α-Al2O3, Fe_Al, +1 charge state with 2 unpaired e⁻
functional: HSE06
distance between Fe and its nearest O neighbour: 1.85 Å
k_stretch(Fe–O) for the nearest O: 8.2 eV/Å²
separation of iron from its 2nd nearest neighbouring oxygen atom: 1.86 Å
bond-stretching force constant between iron and its 2nd closest oxygen atom: 6.0 eV/Å²
d(Fe–O) for the 3rd nearest O atom: 1.88 Å
spring constant for stretching between iron and the 3rd closest oxygen atom: 8.6 eV/Å²